DFT results

r2SCAN+rVV10 predicts that HfIrSiTe6 (space group P3m1, no. 156) (non-spin-polarized) has a mass density of 7.86 g/cm3, a cohesive energy per atom of 4.19 eV/atom and a DOS at EF of 0.394 per eV per atom.
DFT (r2SCAN) gives CaFeIn3O4 (space group C2/m, no. 12) (remark: the magnetic order is undecided) a highest magnetic moment on any atom of 3.35 Bohr magnetons, a μ_0M_s of 0.26 T, a magnitude of the spin polarisation P at the Fermi energy of 36 % and an energy of the lowest non-ferromagnetic order relative to the ferromagnetic state of 0.0 meV per magnetic atom.
DFT (r2SCAN) gives the Rh2Sb3Y3 (001) surface (space group Cmcm, no. 63) a surface formation energy of 0.8 J/m².
r2SCAN+rVV10 predicts that BeGeLi2O4 (space group I-4, no. 82) has a net magnetic moment μ of 0.0 μB/atom.
r2SCAN+U predicts that O4TiV (space group P2_1, no. 4) (remark: the magnetic order is undecided) has a highest magnetic moment on any atom of 0.80 Bohr magnetons, a μ_0M_s of 0.19 T and an energy of the lowest non-ferromagnetic order relative to the ferromagnetic state of 0.0 meV per magnetic atom.
DFT (r2SCAN) predicts that CrMoPtRh5 (space group Amm2, no. 38) has a formation energy from the elements of -0.2 eV/atom.
DFT (r2SCAN) gives the Co4Fe3 (40-1) surface (space group C2/m, no. 12) a WF of 4.9 eV.
G0W0 with spin-orbit coupling predicts that S12Se10W7 (space group P1, no. 1) has a calculated electronic band gap of 2.0 eV.
DFT (r2SCAN) predicts that GePdSn (space group P3m1, no. 156) has a V/N of 21 Å3/atom.
DFT (r2SCAN) gives BaCo2N3Nb (space group P2_1/c, no. 14) a V/N of 15 Å3/atom.
DFT (r2SCAN) gives N7NiTi6 (space group I4/mmm, no. 139) a calculated electronic band gap of 0.0 eV.
r2SCAN+U predicts that GeMnNi2O6 (space group P6_3/mcm, no. 193) has a V/N of 11 Å3/atom.
DFT (r2SCAN) predicts that TlYbZnCl7 (space group P-1) (remark: the magnetic order is undecided) has a net magnetic moment μ of 0.0 μB/atom.
r2SCAN+rVV10 gives MnTiTe2 (space group P63/mmc) a net magnetic moment μ of 0.0 μB/atom.
DFT (r2SCAN) predicts that HfO8Sr4Ti (space group P4/mbm, no. 127) has a net magnetic moment μ of 0.0 μB/atom.
r2SCAN+rVV10 predicts that CoPd7Sb8Y8 (space group F-43m, no. 216) has a shear modulus of elasticity of 48 GPa and a modulus of elasticity of 125 GPa.